Simulation summary

harmonic transition-state theory on RPBE//rev-vdW-DF2 predicts that the reaction Ru(chd)(CO)3* → Ru(cyclo[CH2CHCHCHCHCH])(CO)3* + H* on Ru(0001) precovered with 7.5 NH per nm² (1.59 nm² cell, chd: 1,3-cyclohexadiene) (remark: a lower path, on which other bonds change too, may exist; may be too fast, as any rise to the separated fragments isn't counted; the reactant is unbound in this method, so this means little) has a log10 k$_{fwd}$ (s⁻¹) at 200 °C of -8.7, a log10 k$_{fwd}$ (s⁻¹) at 300 °C of -4.7 and a log10 k$_{fwd}$ (s⁻¹) at 400 °C of -1.9.

harmonic transition-state theory on RPBE//rev-vdW-DF2 gives the reaction Mo(N(CH3)2)2* + O* → Mo(CH3NCH2)(N(CH3)2)* + OH* on Mo(321) a base-10 logarithm of the per-site forward rate constant in s⁻¹ at 200 °C and unit coverages of 1.8, a base-10 logarithm of the per-site forward rate constant in s⁻¹ at 300 °C and unit coverages of 3.6, a base-10 logarithm of the per-site forward rate constant in s⁻¹ at 400 °C and unit coverages of 5.0 and a log10 of the reverse rate coefficient in s⁻¹ per surface site at 300 °C, for unit coverages of the reacting species of 1.7.